Compound & Space group & System & Method & Remark & Result \\
\hline
α-quartz SiO2 & P3221 & Mg on Si's site next to Sn on Si's site, charge -1, spin 1/2, about C1 symmetry, nucleus: O with 1 Si at 1.60 Å and 1 Mg at 1.91 Å, 2.31 Å from the atom with the most spin & r2SCAN on HSE06 geometries & HSE06, which gave the structure, may spread the hole too far; in a test radical the isotropic part was over 25% off the all-electron value & isotropic ¹⁷O HFCC -80.0 MHz; ¹⁷O dipolar hyperfine coupling T (A∥ = a_iso + 2T) -57.5 MHz \\
hafnium dioxide & #29 & Si on the Hf site paired with Mg on the Hf site, charge -1, spin 1/2, about C1 symmetry, nucleus: O with 1 Si at 1.89 Å and 2 Hf at 2.09 to 2.21 Å, 2.19 Å from the atom with the most spin & DD-PBE0 on HSE06 geometries & this charge is never the stable one; the electron may be partly the host's own & isotropic ¹⁷O HFCC -53.6 MHz; ¹⁷O dipolar hyperfine coupling T (A∥ = a_iso + 2T) -42.4 MHz; ¹⁷O nuclear quadrupole coupling e²Qq/h -3.18 MHz; spin density integrated over the atom's Voronoi cell 0.249 electrons \\
alpha-Al2O3 & R-3c & C on O's site next to Zr on Al's site, charge 0, spin 1/2, about C1 symmetry, nucleus: O with 4 Al at 1.86 to 1.97 Å, 2.63 Å from the atom with the most spin & PBEsol on HSE06 geometries & - & isotropic ¹⁷O HFCC -19.7 MHz; ¹⁷O dipolar hyperfine coupling T (A∥ = a_iso + 2T) -5.60 MHz; ¹⁷O nuclear quadrupole coupling e²Qq/h 2.01 MHz; spin density integrated over the atom's Voronoi cell 0.037 electrons \\
cassiterite (stannic oxide) & - & In on the Sn site paired with Al on the Sn site, charge -1, spin 1/2, about Cs symmetry, nucleus: O with 1 Al at 1.95 Å and 2 Sn at 2.05 to 2.06 Å, 2.68 Å from the atom with the most spin, mean of 2 alike & PBEsol on HSE06 geometries & - & isotropic ¹⁷O HFCC -3.31 MHz; ¹⁷O dipolar hyperfine coupling T (A∥ = a_iso + 2T) -10.4 MHz; ¹⁷O nuclear quadrupole coupling e²Qq/h 4.77 MHz; spin density integrated over the atom's Voronoi cell 0.066 electrons \\
baddeleyite (zirconium oxide) & - & Ca on the Zr site paired with C on the O site, charge -1, spin 1/2, on the O site with 3 Zr at a mean 2.09 Å, about C1 symmetry, nucleus: O with 1 C at 1.44 Å and 3 Zr at 2.22 to 2.25 Å, 1.44 Å from the atom with the most spin & PBEsol on HSE06 geometries & - & isotropic ¹⁷O HFCC -4.53 MHz; ¹⁷O dipolar hyperfine coupling T (A∥ = a_iso + 2T) -12.4 MHz; ¹⁷O nuclear quadrupole coupling e²Qq/h -6.34 MHz; spin density integrated over the atom's Voronoi cell 0.080 electrons \\
rutile GeO2 & P42/mnm & As on Ge's site next to a vacancy of Ge, charge -2, spin 1/2, about C1 symmetry, nucleus: O with 2 Ge at 1.77 Å, 2.78 Å from the atom with the most spin & HSE06 & - & isotropic ¹⁷O HFCC -5.72 MHz; ¹⁷O dipolar hyperfine coupling T (A∥ = a_iso + 2T) -2.72 MHz; spin density integrated over the atom's Voronoi cell 0.014 electrons; spin-up minus spin-down s occupation in the atom's PAW sphere 0.001 electrons; l = 1 component of the spin population in the atom's PAW sphere 0.012 electrons \\
hafnium zirconate & #7 & Ta on the Hf site paired with N on the O site, polar orthorhombic phase, Hf and Zr in alternate (001) planes, charge -1, spin 1/2, on the O site with 2 Hf and 2 Zr at a mean 2.19 Å, about C1 symmetry, nucleus: O with 1 Hf at 2.01 Å, 1 Ta at 2.14 Å and 1 Zr at 2.15 Å, 2.14 Å from the atom with the most spin & r2SCAN on HSE06 geometries & in a test radical the isotropic part was over 25% off the all-electron value & isotropic ¹⁷O HFCC -4.84 MHz; ¹⁷O dipolar hyperfine coupling T (A∥ = a_iso + 2T) -2.88 MHz \\
InGaZnO4 & P2/m & vacancy of O next to a vacancy of O, Ga and Zn ordered in rows, charge +1, spin 1/2, on the O site with 3 In and 1 Zn at a mean 2.12 Å and the O site with 3 In and 1 Zn at a mean 2.12 Å, about C2h symmetry, nucleus: O with 1 Ga at 1.94 Å and 3 In at 2.19 to 2.24 Å, 2.19 Å from the atom with the most spin, mean of 4 alike & HSE06 & this charge is never the stable one & isotropic ¹⁷O HFCC -20.7 MHz; ¹⁷O dipolar hyperfine coupling T (A∥ = a_iso + 2T) -2.54 MHz; ¹⁷O nuclear quadrupole coupling e²Qq/h -1.54 MHz; nuclear quadrupole coupling asymmetry η 0.36; spin density integrated over the atom's Voronoi cell 0.020 electrons; spin-up minus spin-down s occupation in the atom's PAW sphere 0.003 electrons \\
magnesia & - & Mg vacancy defect paired with Ga on the Mg site, charge +1, spin 1, about C2v symmetry, nucleus: O with 6 Mg at 2.08 to 2.14 Å, 2.95 Å from the atom with the most spin, mean of 4 alike & PBEsol on HSE06 geometries & - & isotropic ¹⁷O HFCC -0.49 MHz; ¹⁷O dipolar hyperfine coupling T (A∥ = a_iso + 2T) -2.88 MHz; ¹⁷O nuclear quadrupole coupling e²Qq/h -0.67 MHz; spin density integrated over the atom's Voronoi cell 0.036 electrons \\
cubic yttrium(III) oxide & - & N on the O site paired with Ge on the Y site, charge +3, spin 1/2, on the Y site with 6 O at a mean 2.28 Å, about C1 symmetry, nucleus: O with 1 Ge at 1.93 Å and 3 Y at 2.35 to 2.40 Å, 2.93 Å from the atom with the most spin & HSE06 & - & isotropic ¹⁷O HFCC -3.92 MHz; ¹⁷O dipolar hyperfine coupling T (A∥ = a_iso + 2T) -2.28 MHz; ¹⁷O nuclear quadrupole coupling e²Qq/h -4.76 MHz; nuclear quadrupole coupling asymmetry η 0.30; spin density integrated over the atom's Voronoi cell 0.012 electrons; spin-up minus spin-down s occupation in the atom's PAW sphere 0.001 electrons \\
beta-Ga2O3 & C2/m & S on O's site next to Zn on Ga's site, charge 0, spin 1/2, on the Ga site with 4 O at a mean 1.84 Å and the O site with 3 Ga at a mean 1.91 Å, about Cs symmetry, nucleus: O with 3 Ga at 1.84 to 1.94 Å, 3.08 Å from the atom with the most spin, mean of 2 alike & PBEsol on HSE06 geometries & this charge is never the stable one & isotropic ¹⁷O HFCC -3.42 MHz; ¹⁷O dipolar hyperfine coupling T (A∥ = a_iso + 2T) -3.44 MHz; ¹⁷O nuclear quadrupole coupling e²Qq/h 6.74 MHz; spin density integrated over the atom's Voronoi cell 0.022 electrons \\
rutile (titania) & - & Ni on the Ti site, charge -1, spin 1/2, about C2h symmetry, nucleus: O with 2 Ti at 1.87 to 2.02 Å and 1 Ni at 1.91 Å, 1.91 Å from the atom with the most spin, mean of 4 alike & HSE06 & - & isotropic ¹⁷O HFCC -8.58 MHz; ¹⁷O dipolar hyperfine coupling T (A∥ = a_iso + 2T) 3.97 MHz; ¹⁷O nuclear quadrupole coupling e²Qq/h -5.38 MHz; nuclear quadrupole coupling asymmetry η 0.50; spin density integrated over the atom's Voronoi cell -0.033 electrons; spin-up minus spin-down s occupation in the atom's PAW sphere 0.001 electrons \\
tetragonal strontium titanium oxide & #140 & Ni on the Ti site, charge -1, spin 1/2, about C1 symmetry, nucleus: O with 1 Ti at 1.91 Å, 1 Ni at 1.94 Å and 4 Sr at 2.66 to 2.79 Å, 1.94 Å from the atom with the most spin & r2SCAN on HSE06 geometries & some of the distortion may be the host's own; in a test radical the isotropic part was over 25% off the all-electron value & isotropic ¹⁷O HFCC -13.9 MHz; ¹⁷O dipolar hyperfine coupling T (A∥ = a_iso + 2T) 0.86 MHz \\
hafnon (hafnium orthosilicate) & - & N on the O site paired with Al on the Si site, charge +3, spin 1/2, about C1 symmetry, nucleus: O with 1 Si at 1.63 Å and 2 Hf at 2.11 to 2.33 Å, 2.85 Å from the atom with the most spin & HSE06 & - & isotropic ¹⁷O HFCC -3.85 MHz; ¹⁷O dipolar hyperfine coupling T (A∥ = a_iso + 2T) -1.84 MHz; ¹⁷O nuclear quadrupole coupling e²Qq/h -3.07 MHz; nuclear quadrupole coupling asymmetry η 0.89; spin density integrated over the atom's Voronoi cell 0.010 electrons; spin-up minus spin-down s occupation in the atom's PAW sphere 0.001 electrons \\